Compound & Space group & Case & Method & Remark & Result \\
\hline
orthorhombic CrIr & Pmma, orthorhombic & (100)-oriented surface, 6.3 Å slab & DFT-PBEsol & - & density of states within about 0.2 eV of the Fermi level 1.086 states/eV per atom; spin polarisation near the Fermi level -6.77 %; largest spin moment on one atom 0.963 μB \\
Ir8Pd & I4/mmm & - & MS1 & - & density of states within about 0.2 eV of the Fermi level 1.017 states/eV per atom \\
tetragonal Ti$_{2}$Ni$_{2}$CuAl$_{5}$ & P4/mbm, tetragonal & (100)-oriented surface, 13.0 Å slab & DFT-HSE06 & - & density of states within about 0.2 eV of the Fermi level 0.326 states/eV per atom \\
tetragonal PuCu$_{2}$Si$_{2}$ & I4/mmm, tetragonal & (100)-oriented surface, 3.9 Å slab & DFT-r2SCAN & not the ground state & density of states within about 0.2 eV of the Fermi level 0.770 states/eV per atom; spin polarisation near the Fermi level 48.76 %; largest spin moment on one atom 5.054 μB \\
hexagonal CoAl$_{3}$ & P6$_{3}$/mmc, hexagonal & (0001)-oriented surface, 15.0 Å slab & rVV10 & - & density of states within about 0.2 eV of the Fermi level 0.513 states/eV per atom \\
rhombohedral HfZrTaSe$_{6}$ & R3, rhombohedral & two-dimensional (2D) nanosheet, number of layers: 1 & DFT (LDA) & - & density of states within about 0.2 eV of the Fermi level 0.434 states/eV per atom \\
monoclinic SrRh$_{2}$As$_{2}$ & P2$_{1}$/c, monoclinic & (001)-oriented surface, 8.4 Å slab & DFT-r2SCAN & - & density of states within about 0.2 eV of the Fermi level 0.274 states/eV per atom \\
rhombohedral Mo$_{2}$Ru$_{5}$ & R$\bar{3}$m, rhombohedral & (11$\bar{2}$0)-oriented surface, 6.7 Å slab & DFT-PBEsol & - & density of states within about 0.2 eV of the Fermi level 1.224 states/eV per atom \\
Sr2SnSb2 & P4/mbm & (100) surface, 16.4 Å film & HSEsol+SOC & doubtful & density of states within about 0.2 eV of the Fermi level 0.224 states/eV per atom \\
monoclinic Y$_{5}$HfP$_{6}$ & C2/m, monoclinic & (010)-oriented surface, 11.7 Å slab & DFT-r2SCAN & - & density of states within about 0.2 eV of the Fermi level 0.207 states/eV per atom \\
monoclinic Ca$_{3}$Pt$_{4}$Ga$_{2}$ & C2/m, monoclinic & (001)-oriented surface, 16.9 Å slab & vdW-DF-cx & doubtful & density of states within about 0.2 eV of the Fermi level 0.425 states/eV per atom \\
Ir2Rh & I4/mmm & (100) surface, 4.0 Å film & DFT (LDA) & doubtful & density of states within about 0.2 eV of the Fermi level 1.834 states/eV per atom \\
cubic Ta$_{2}$MoFe & Fm$\bar{3}$m, cubic & (110)-oriented surface, 4.4 Å slab & MGGAC & - & density of states within about 0.2 eV of the Fermi level 0.911 states/eV per atom \\
trigonal PdNiCuIn$_{2}$ & P3m1, trigonal & (11$\bar{2}$0)-oriented surface, 6.4 Å slab & DFT-PBEsol & - & density of states within about 0.2 eV of the Fermi level 0.575 states/eV per atom \\
tetragonal Mg$_{4}$Au$_{3}$Ga & P4/mmm, tetragonal & (110)-oriented surface, 4.6 Å slab & DFT (LDA) & - & density of states within about 0.2 eV of the Fermi level 0.422 states/eV per atom \\
RhPtGe & F-43m & (110) surface, 10.1 Å film & DFT-r2SCAN & - & density of states within about 0.2 eV of the Fermi level 0.445 states/eV per atom \\